{"compound": "an extra C atom in amorphous Ta4N5", "system": "mean over cells, without zero-point energy", "method": "PBEsol on rescaled r²SCAN geometries", "remark": "not checked against measurements; the glass itself settled at a site, which makes this unsure; a learned potential made the glass", "solution energy at the most stable site (per atom, from diamond) [eV]": 0.21}
{"compound": "α-tin monoxide", "system": "Re atom occupying a Sn lattice site", "method": "HSE06", "closest rhenium–oxygen distance, charge state +1 [Å]": 1.99, "displacement of Re from the lattice site in charge state +1 [Å]": 0.60, "closest rhenium–oxygen distance, charge state 0 [Å]": 2.00, "displacement of Re from the lattice site in charge state 0 [Å]": 0.65}
{"compound": "bixbyite-phase Y2O3(111) after hydroxylation, with 3.1 OH/nm² in bridging positions", "system": "Hf atom (in Cl3Hf; bonded to 3 Cl, and to 2 O of the surface) of the adsorbed product of the step O-H* + HfCl4 → O-HfCl3* + HCl, θ = 0.52 nm⁻²", "method": "PBEsol ΔSCF on r²SCAN+rVV10 geometries", "remark": "not checked against measurements; the product may have lower forms; less sure for a transition metal in a compound", "Hf 4f7/2 CLS relative to Hf coordinated to 4 Cl in an isolated HfCl4 molecule [eV]": -3.88}
{"compound": "Si0.5Ge0.5(100) passivated with OH on the Si end and H on the Ge end of every dimer, switching sides from one dimer to the next in the row", "system": "O atom (in CO2; bonded to C; accepting an H bond from O) of reacted CO2 (inserted into a surface Ge-Si bond), θ = 0.82 nm⁻²", "method": "r²SCAN ΔSCF on r²SCAN+rVV10 geometries", "remark": "not checked against measurements; one random arrangement of the alloy; other products may be lower; less sure, as electrons probably drifted into a level that the hole pulls down", "ΔBE(O 1s) vs. O bonded to C in CO2(g) [eV]": -5.53, "final-state contribution to the O 1s core-level shift relative to O bonded to C in gas-phase CO2 [eV]": -3.53}
{"compound": "reaction AlH3(N(CH3)3)* → AlH2(N(CH3)3)* + H* on Al-terminated RuAl(100) precovered with 14.9 Al per nm²", "system": "lateral cell area: 1.07 nm²", "method": "RPBE//rev-vdW-DF2", "remark": "the layer is metastable", "transition-state level on the energy profile, with the gas-phase reactant as zero [eV]": 0.00, "difference in gas-referenced transition-state energy between the covered and clean surfaces (covered − clean) [eV]": 0.44}
{"compound": "BH2 + CO⁺ product channel in the gas-phase dissociation of BH2(CO)⁺", "method": "ωB97M-V//ωB97X-D3(BJ)", "remark": "not checked against measurements; unsure, as CCSD(T) disagrees", "dissociation energy at 0 K [eV]": 7.90}
{"compound": "amorphous SiO2 with 2.1 OSiMe3 and 2.1 OH per nm²", "system": "surface O atom (bonded to H and Si; accepting an H bond from O, donating an H bond to O; 3.8 Å below the surface's top heavy atom)", "method": "r²SCAN+rVV10", "remark": "one small patch, and a learned potential made the glass; the surface is metastable, as it has a lower form", "O-H bond distance [Å]": 0.97, "O-Si bond distance [Å]": 1.62, "hydrogen-bond distance from the donated H to the O acceptor [Å]": 2.24, "H···acceptor distance of the hydrogen bond accepted from O [Å]": 2.28}
{"compound": "In-Ga-Zn oxide (amorphous, 2:1:1 metal atomic ratio)", "system": "O atom (bonded to 1 Ga and 3 Zn; 3.74 Å from the defect) at interstitial H (charge -1; as a hydroxyl; nearest metals Ga at 2.4 Å, Ga at 2.7 Å, In at 2.7 Å, Ga at 2.8 Å and Ga at 3.1 Å)", "method": "LAK on r²SCAN geometries", "remark": "such values missed their lab check; a learned potential made the glass; the structure isn't a minimum in HSE06; it may ionize in a larger cell; metals trap two of the electrons, and in HSE06 such forms are almost never as stable as charge +1", "electric quadrupole coupling constant C_Q of the O-17 nucleus [MHz]": -2.80}